DFT results

Crystal & Symmetry & Functional & Remark & Result \\
\hline
Ag$_{2}$ZnSiTe$_{4}$ & I$\bar{4}$, #82 & r2SCAN & - & bulk modulus 47 GPa \\
Y26Ni5Co9Si13I25 & R3 & r2SCAN & the magnetic order is undecided & net magnetic moment 0.1 μB per atom \\
TaNb$_{2}$N$_{3}$ & R32, #155 & r2SCAN & - & net magnetic moment 0.0 μB per atom \\
Ni$_{2}$PtIrO$_{8}$ & Cmm2, #35 & HSE06 & - & volume 10 Å³ per atom \\